{"compound": "gas-phase silylation TS for RuCl2(CO)3 + Si2H6 → Ru(SiH3)Cl(CO)3 + SiH3Cl", "system": "singlet pathway", "method": "ωB97X-D3(BJ)", "bond-forming Si···Cl distance [Å]": 2.25, "Mayer bond order (MBO) of the Si–Cl bond being formed": 0.72}
{"compound": "gaseous Mo(NMe2)", "system": "name: (dimethylamido)molybdenum", "method": "B2GP-PLYP-D3(BJ)//ωB97X-D3(BJ)", "remark": "not checked against measurements; spin-contaminated", "VIE [eV]": 6.26, "adiabatic electron affinity [eV]": 0.51, "anion vertical detachment energy [eV]": 0.52}